First-principles data

With RPBE, we obtain for a N_S-Nb_Mo pair in 2H-MoS₂ [P6₃/mmc] (2H polytype, at the measured lattice, charge -1, Cs symmetry) a mean N–Mo distance (defect N to 2 Mo neighbours) of 2.013 Å. With r2SCAN, we obtain for substitutional Mn on the Si site at the 90° Shockley partial dislocation in Si [Fd3̄m] (Burgers vector 1/6⟨112⟩, line along ⟨110⟩, glide plane (111), core structure: glide set, with the single-period reconstruction, one defect per 15.4 Å of line) a d_min(Mn–X) in bulk, X = any neighboring atom, charge state 0 of 2.41 Å, a q_Löwdin(Mn), bulk, defect charge 0 of 0.85 e, a m_Hirshfeld(Mn) in the bulk, q = 0 of 3.49 μ_B and a defect-induced volume change upon relaxation in the bulk, charge 0 of 2.8 Å^3. With HSE06 (partly with r²SCAN force constants) + T-matrix and Boltzmann transport, we obtain for K_Si in beta-Si₃N₄ (charge -3, K relaxed off the site, like an interstitial beside a vacancy, no free-carrier scattering, 1e20 defects/cm³, averaged over directions) (remark: the same calculation in r2SCAN missed its lab check on dopants that give free carriers; the defect's scattering is probably a little low; this method makes the pure crystal's conductivity far too high; rough, as a distortion around the defect is nearly unstable) a kL (T = 300 K, boundary scattering length 20 nm) of 15.3 W/(m·K), a kL (T = 300 K, boundary scattering length 100 nm) of 27.8 W/(m·K) and a kL (T = 300 K, boundary scattering length 1000 nm) of 47.8 W/(m·K). With r²SCAN+rVV10, we obtain for Ir_Al in Al₄Sb₃As [P4̄3m] (an ordered alloy) (remark: this charge state isn't settled) an iridium Bader net charge at a total defect charge of 0 of -0.56 e and an iridium Bader net charge at a total defect charge of -1 of -0.60 e. With PBEsol, we obtain for the band of the O-H stretch of weakly hydrogen-bonded OH bonded to Si (one mode per cell) at the reacting site after the step O-HfCl3* + H2Se → O-HfCl2(SeH)* + HCl (earlier: HfCl4 binds at O-H and loses Cl as HCl) on α-cristobalite SiO2(101) with 4.9 single silanols per nm² (1.6 nm² cell) (remark: the product may have lower forms) an average length of the bonds undergoing the stretching vibration of 0.998 Å. Calculations on Ti replacing Ga near the interface of an amorphous HfO₂ layer on amorphous InGa₃Zn₂O₈ (0.5 Å into the amorphous InGa3Zn2O8 from interface 2, at a site bonded to 4 O) with TASK (remark: one site in one model; one charge is only metastable; the glass itself may hold the carrier; includes a wider rearrangement of the stack; not converged with the cell's size) yield a (+1/0) charge transition level above the VBM of amorphous InGa₃Zn₂O₈ of 3.25 eV. With LDA, we obtain for wz-AlN:Ga,Lu with 12.5% Ga and 12.5% Lu as percentages of all cation sites (stress-free, one quasi-random Al36Ga6Lu6N48 cell, uniform polarization reversal through the layered hexagonal structure) (remark: the same calculation in r2SCAN+rVV10 missed its lab check; real films switch at far lower fields) an ideal coercive field from the steepest point of the switching energy profile, forward of 24.8 MV/cm and a theoretical intrinsic coercivity from the steepest slope of the polarization-reversal path, backward of 25.1 MV/cm. Calculations on BAs [F4̄3m] (under a constant hydrostatic pressure of 8 GPa, in shear on (111) along [11-2], other stresses relaxed, stress and strain counted from the hydrostatic state) with r2SCAN yield a d(B–As) of the most stretched bond at shear strain γ = 0% of 2.037 Å, a d(B–As) of the most stretched bond at shear strain γ = 1.4% of 2.041 Å, a d(B–As) of the most stretched bond at shear strain γ = 3.5% of 2.047 Å, a d(B–As) of the most stretched bond at shear strain γ = 7% of 2.057 Å, a d(B–As) of the most stretched bond at shear strain γ = 10.5% of 2.067 Å and a d(B–As) of the most stretched bond at shear strain γ = 14% of 2.076 Å. Calculations on Auᵢ in 4H-SiC (4H polytype, charge 0, spin 1/2, about C1 symmetry, nucleus: Si with 4 C at 1.85 to 1.91 Å and 1 Si at 2.45 Å, 2.45 Å from the atom with the most spin) with HSE06 (remark: this charge is never the stable one; the isotropic part lacks core polarization) yield an eigenvalue of A(²⁹Si) closest to zero of -22.8 MHz, a ²⁹Si hyperfine parameter A2 (principal values ordered by magnitude) of -23.2 MHz and a ²⁹Si principal hyperfine coupling constant of largest magnitude of -23.7 MHz. With HSE06 on r²SCAN+rVV10 geometries, we obtain for wz-AlN:B,Y with 4.17% B and 4.17% Y as percentages of all cation sites (stress-free, one quasi-random Al44B2Y2N48 cell) (remark: this method missed its lab check) a calculated energy band gap (counting any defect levels) of 5.41 eV. Calculations on an O atom (bonded to 3 Ga; 2.48 Å from the defect) at an O vacancy (charge +2; the missing O was bonded to 3 Ga; nearest metals Ga at 1.7 Å, Ga at 2.1 Å, Ga at 2.2 Å, Ga at 2.5 Å and Ga at 3.3 Å) in a-InGaO (In:Ga = 1:5) with r2SCAN (remark: such values missed their lab check; a learned potential made the glass) yield a C_Q(¹⁷O) of 3.84 MHz and an electric-field-gradient (EFG) asymmetry η of 0.85. With r²SCAN+rVV10, we obtain for the band of the Si-C stretch of CH3 bonded to Si (mixed with the rock of CH3 bonded to Si; 2 modes per cell) at the reacting site after the step O-H* + O-SiMe2(NMe2)* → (O)2SiMe2* + HNMe2 (earlier: SiMe2(NMe2)2 binds at O-H and loses NMe2 as HNMe2) on amorphous InGaZnO4 with 6.9 OH per nm² (1.2 nm² cell) (remark: not checked against measurements; one small patch, and a learned potential made the glass; the product may have lower forms) an IR intensity per cell with the field normal to the surface of 3.7 km/mol.